DFT results

Within r²SCAN, Al2CoIr2 (I4/mmm) is found to have a heat of formation of -0.46 eV per atom.
ScPb2O3F (P4/nmm) was studied in MS-PBEl, where its heat of formation equals -2.07 eV per atom.
Experiment gives Mg2Ba (MgZn2 type (C14), P63/mmc) a formation enthalpy of -6.4 kJ/mol (298 K). Mg2Ba (C2/c) was studied in BEEF-vdW, where its heat of formation equals -0.05 eV per atom.
Within SCAN, Sc3GaO6 (R3) (remark: doubtful: it includes the strain energy of another functional's geometry) is found to have a heat of formation of -3.42 eV per atom.
Co3Hf3GeSi2 (P-6) was studied in LDA (remark: doubtful: it includes the strain energy of another functional's geometry), where its heat of formation equals -0.83 eV per atom.
Within LDA, Hg4PbSeTe4 (Imm2) (remark: doubtful: it includes the strain energy of another functional's geometry) is found to have a heat of formation of -0.11 eV per atom.
Within r²SCAN+rVV10, Al2In2PAs3 (Cmmm) (remark: doubtful: it includes the strain energy of another functional's geometry) is found to have a heat of formation of -0.15 eV per atom.
Within GGA-PBEsol, HfAg2Rb2S4 (C222) is found to have a heat of formation of -1.05 eV per atom.
Zn4GeSTe4 (I4mm) was studied in SevenNet-0 (machine-learned potential) (remark: doubtful: it relaxed to a cell whose proportions differ from the given one's by over 8%), where its heat of formation equals -0.27 eV per atom.
Within RPA@r²SCAN, Sn2HfS3Se3 (R3) is found to have a heat of formation of -0.83 eV per atom.
Within LDA, NiAg2Cu2Al5 (Cm) (remark: doubtful: it includes the strain energy of another functional's geometry) is found to have a heat of formation of -0.25 eV per atom.
Within GGA-PBEsol, Al4Rh4Ir4In3Cd (P-43m) is found to have a heat of formation of -0.52 eV per atom.
TiBi (P63/mmc) (started as P63/mmc) was studied in r²SCAN, where its heat of formation equals -0.13 eV per atom.
Within MACE-MPA-0 (machine-learned potential), In3La6PSe2 (C2/m) is found to have a heat of formation of -1.12 eV per atom.
Within HSE, CdZn7Pt (Fmm2) is found to have a heat of formation of -0.14 eV per atom.
Within r²SCAN, Y3Sc3Ga2N8 (R3m) is found to have a heat of formation of -1.52 eV per atom.
Ga5CoLa (P4/mmm) was studied in optB88-vdW (remark: doubtful: it includes the strain energy of another functional's geometry), where its heat of formation equals -0.40 eV per atom.
RhSrF6 (R-3m) was studied in r²SCAN (remark: doubtful: it includes the strain energy of another functional's geometry), where its heat of formation equals -2.71 eV per atom.
In2Zn5Se8 (I-4m2) was studied in r²SCAN, where its heat of formation equals -0.79 eV per atom.
PtZr3 (Cmcm) was studied in HSE, where its heat of formation equals -0.63 eV per atom.
ZnCu2O4 (I41/a) was studied in SCAN (remark: doubtful: it includes the strain energy of another functional's geometry), where its heat of formation equals -0.91 eV per atom.
Hf4B3C (Pm-3m) was studied in RPA@r²SCAN, where its heat of formation equals -0.54 eV per atom.
ScAsTe (P4/nmm) was studied in LDA, where its heat of formation equals -1.07 eV per atom.
Within HSE, Ga2CuPdCa (I-4m2) (remark: doubtful: it includes the strain energy of another functional's geometry) is found to have a heat of formation of -0.55 eV per atom.
AlZnCo2Ir2Ti2 (P-4m2) was studied in WC (remark: doubtful: it includes the strain energy of another functional's geometry), where its heat of formation equals -0.67 eV per atom.
AgRb2Br7 (I4/mmm) was studied in LDA, where its heat of formation equals -1.16 eV per atom.
Within optB88-vdW, CuZn3Hg2Mg2S8 (Pm) (remark: doubtful: it includes the strain energy of another functional's geometry) is found to have a heat of formation of -0.80 eV per atom.
Within r²SCAN, Mo3S4Te2 (P3m1) (remark: doubtful: it includes the strain energy of another functional's geometry) is found to have a heat of formation of -0.68 eV per atom.
Within GGA-PBEsol, NiCrMo2N (P4/mmm) is found to have a heat of formation of -0.17 eV per atom.
Within r²SCAN, VNbNa2S4 (P-6m2) is found to have a heat of formation of -1.35 eV per atom.
Within LDA, InSn2 (I4/mmm) is found to have a heat of formation of 0.02 eV per atom.
Within r²SCAN, TiZr2Rh4Zn (R-3m) is found to have a heat of formation of -0.81 eV per atom.